Calculated properties

crystal & symmetry & method & remark & heat of formation [eV per atom] \\
\hline
PtGeSe & Pca21 & PET-OMat-S (machine-learned potential) & - & -0.55 \\
HfZr2Ir2Cu & C2/m & SevenNet-0 (machine-learned potential) & doubtful: it relaxed to a cell whose proportions differ from the given one's by over 8% & -0.61 \\
orthorhombic PbTe$_{2}$ & #58 & DFT (PBEsol) & - & -0.11 \\
Hf5NbRu6 & Immm & hybrid DFT (HSE06) & doubtful: it includes the strain energy of another functional's geometry & -0.89 \\
VPd2Au2 & I4/mmm & DFT (r2SCAN) & - & -0.16 \\
tetragonal MnFeCoPd & #99 & hybrid DFT (HSE06) & doubtful: it includes the strain energy of another functional's geometry & -0.06 \\
monoclinic CuSn$_{2}$As$_{3}$ & #9 & hybrid DFT (HSE06) & doubtful: it includes the strain energy of another functional's geometry & -0.11 \\
hexagonal RhSn & #194 & DFT (r2SCAN) & - & -0.48 \\
tetragonal Mg$_{2}$Zn$_{2}$Al & #127 & DFT (r2SCAN) & - & -0.04 \\
rhombohedral LaYS$_{2}$ & #166 & PET-MAD-S 1.6 (machine-learned potential) & - & -2.38 \\
Rb2NaCuF6 & Fm-3m & DFT (r2SCAN) & - & -2.61 \\
orthorhombic Cu$_{2}$GeS$_{2}$Se & #44 & hybrid DFT (HSE06) & doubtful: it includes the strain energy of another functional's geometry & -0.42 \\